Simulation summary

[r²SCAN+rVV10] (111) facet of CdF₂, ligand transfer F* + TiCl4 → Cl* + TiFCl3, which hands Cl to a top Cd atom (originally bonded to 7 F), A = 1.50 nm² per surface cell (remark: not checked against measurements): E_ads before reaction (negative = bound) = -1.67 eV, energy of reaction between the separated reactants and the separated products = -0.98 eV, reaction energy from the separated reactants to the adsorbed products, before desorption = -2.20 eV, energy change on desorption of the gaseous product = 1.22 eV
[DD-PBE0 on HSE06 geometries] monoclinic zirconium dioxide in P2₁/c, Ge–Si defect pair (Ge_Zr–Si_Zr), charge +1, spin 1/2, about C1 symmetry, nucleus: O with 3 Zr at 2.12 to 2.25 Å and 1 O at 2.14 Å, with the most spin: ¹⁷O A_iso = -73.5 MHz, electron–nuclear dipolar coupling constant T for ¹⁷O (A∥ = A_iso + 2T) = -90.0 MHz, quadrupolar coupling constant χ of oxygen-17 = -8.35 MHz, net unpaired spin inside the atomic Voronoi polyhedron = 0.564 electrons
[PBE0-D3(BJ) on r²SCAN+rVV10 geometries] amorphous Nb2O5, one Kr atom, at one cell's bottleneck, in a ring of 5 Nb and 5 O atoms, centred 1.97 Å from the nearest atom of the undisturbed glass, closest contact Kr to O 2.53 Å (remark: not checked against measurements; a learned potential made the glass; bonds of the glass change; one of the path's saddles is unconfirmed, so the barrier may be too low): overall permeation barrier along the optimal minimum-energy path (MEP) through the glass, referenced to the isolated gas species = 3.90 eV, energy barrier for diffusion along the easiest path through the glass (highest point minus lowest-energy site) = 3.59 eV
[PBE0-D3(BJ) on r²SCAN+rVV10 geometries] amorphous HfAl2O5, reaction Hf-O + H2 → Hf-H + H-O of one molecule with one Hf-O bond, mean over 3 typical bonds (remark: the same calculation in r2SCAN+rVV10 missed its lab check on reaction energies; a learned potential made the glass; the search is unsure in glasses with a metal; at some sites the attacked bond doesn't fully break): product-state energy with the free molecule plus empty glass as the zero of energy (negative = more stable) = 1.73 eV
[BEEF-vdW on rev-vdW-DF2 geometries] Co(0001) (clean surface), ordered monolayer of the alkyne C12H5F17 (R-C≡CH → RCC* + ½ H2, R = 1H,1H,2H,2H-perfluorodecyl), areal density 3.81 nm⁻², 2-molecule supercell (remark: this kind of calculation missed its lab check; such changes were mostly too negative): overlayer-induced change in work function ΔW = 0.96 eV
[r2SCAN meta-GGA] amorphous Ga-Zn-O with Ga:Zn = 1:5, Zn atom (bonded to 4 O and 1 H; to 4 O without the defect; 1.80 Å from the defect) at interstitial H (charge -1; as H on metal; nearest metals Zn at 1.6 Å, Zn at 1.8 Å, Zn at 3.0 Å, Zn at 3.0 Å and Zn at 3.2 Å) (remark: not checked against measurements; a learned potential made the glass; usually not the lowest form at this charge; without the cell's charged background, about 0.2 eV higher per unit of positive charge; with the core hole its sign may differ): Zn 1s XPS binding energy shift (initial-state approximation) referenced to the mean of all Zn sites in the defect-free film = -0.04 eV, Zn 1s binding energy shift in the initial-state approximation, relative to the same atom without the defect = -0.30 eV
[HISS] missing O atom with H added, near the boundary of amorphous HfO₂ on amorphous InGaZnO₄, a-HfO₂ side of interface 1, d = 1.1 Å (remark: one site in one model; one charge is only metastable; the passivant doesn't stay bonded at the defect; includes a wider rearrangement of the stack; the same calculation in HSE06 missed its lab check): Fermi level above the amorphous InGaZnO₄ VBM at which charge states +3 and +1 have equal formation energy = 4.47 eV
[HSE06 ΔSCF on r²SCAN geometries] amorphous In-Zn-O with In:Zn = 1:5, In atom (with a share of the trapped electrons; neighbours O at 2.13, 2.17 and 2.35 Å; nearest metal Zn at 2.64 Å; 2.64 Å from the defect) at interstitial H (charge -1; as a hydroxyl; nearest metals Zn at 2.2 Å, Zn at 2.3 Å, Zn at 2.4 Å, Zn at 2.4 Å and Zn at 2.5 Å) (remark: not checked against measurements; a learned potential made the glass; metals trap two of the electrons, and in HSE06 such forms are almost never as stable as charge +1; includes a lasting rearrangement of the glass; without the cell's charged background, about 0.2 eV higher per unit of positive charge): In 3d chemical shift in binding energy, referenced to the average of all In sites in the defect-free film = 0.11 eV
[PBEsol on r²SCAN geometries] uncovered Al(110) substrate, recoil ejection of Al from the surface, outward normal kick, Al site with 11 Al-Al bonds to the surface, 1.28 Å down from the uppermost atom, 0.90 nm² surface cell at 0 K (remark: the same calculation in r2SCAN missed its lab check on differences between elements' cohesive energies): neutral Al removal energy at frozen geometry = 4.56 eV
[RPBE//rev-vdW-DF2] reaction Co(EtCp)2* → Co(cyclo[C(CHCH3)CHCHCHCH])(EtCp)* + H* on Si-terminated CoSi2(111) precovered with 4.0 CH3 per nm², lateral cell area: 1.49 nm²: transition-state destabilization relative to the clean surface, both energies referenced to the gas (positive = less stable) = 0.49 eV
[DFT-LDA] strontium- and tin-codoped wurtzite GaN, with 8.33% and 8.33% of cation sites occupied, respectively, unstressed single-domain crystal, disorder represented by a single Ga₄₀Sr₄Sn₄N₄₈ quasirandom cell (remark: not checked against measurements): e33 = 0.83 C m⁻², e31 = -0.45 C m⁻², e15 = -0.38 C m⁻², effective piezoelectric stress coefficient e31,f of a clamped film = -0.71 C m⁻²
[r²SCAN on HSE06 geometries] cubic diamond (carbon), Be–Si defect pair (Be_C–Si_C), charge -1, spin 1/2, about C3v symmetry, nucleus: C with 3 C at 1.51 to 1.53 Å and 1 Be at 1.61 Å, 2.51 Å from the atom with the most spin, mean of 3 alike (remark: in a test radical the isotropic part was over 25% off the all-electron value): isotropic HFCC for ¹³C = 22.5 MHz, ¹³C anisotropic hyperfine parameter b (A∥ = a + 2b) = 8.13 MHz
[r²SCAN-D4/SMD//B3LYP-D4] Ti-O bond breaking by HF₂⁻(aq) in TiO₂ modeled as a Ti(OH)F₂-OTi(OH)₃ cluster, with 3 extra explicit water molecules and 1 M etchant, route where the new group first attaches to the metal (remark: this method missed its lab check; the metal has fewer neighbors than in many solids, so may react far more easily than its film; the metal may hold too few waters; ωB97M-V's barriers on metals are below measured ones; forms with a further bridge, which can be much lower, were left out): overall free-energy barrier ΔG‡ (25 °C, largest climb from the reactants or any earlier minimum) = 57.6 kJ/mol, log10 k (Eyring, per bond, k in s⁻¹, 25 °C, 1 M etchant) = 2.7
[HSE06 on r²SCAN geometries] amorphous In-Ga-O with In:Ga = 1:5, O atom (bonded to 3 Ga; 3.89 Å from the defect) at an O vacancy (charge +2; the missing O was bonded to 3 Ga; nearest metals Ga at 1.9 Å, Ga at 2.2 Å, Ga at 2.8 Å, Ga at 3.0 Å and Ga at 3.3 Å) (remark: such values missed their lab check; a learned potential made the glass; includes a lasting rearrangement of the glass; the sign means little, as η is near 1): ¹⁷O QCC (C_Q) = 5.28 MHz
[HSE06 hybrid DFT] HZO in Pc, Y–vacancy defect pair (Y_Zr–V_O), ordered phase of the alloy, minimum-energy defect configuration at each q (remark: not checked against measurements): defect relaxation volume in charge state +1 at EF = E_VBM = 4.8 Å³, relaxation volume (charge state +1, electron reservoir at the CBM) = 6.5 Å³, slope of defect formation energy vs. (001) biaxial tensile strain, charge state +1, Fermi level at VBM = -45 meV/%, first derivative of the defect formation energy with respect to tensile strain, [100] uniaxial stress, q = +1, Fermi level pinned at the top of the valence band = -28 meV/%
[ωB97X-D3(BJ)] activated complex in the gas-phase protolytic reaction between SiH₂(OCH₃)₂ and H₂ that yields SiH₃OCH₃ and CH₃OH, singlet-state reaction: imaginary frequency magnitude = 1098 cm^-1, Si–H bond length (additional bond between the reactants) = 1.92 Å, Mayer bond index of the additional Si–H bond joining the two reactants = 0.16, net Hirshfeld charge on the first reactant moiety = 0.01 e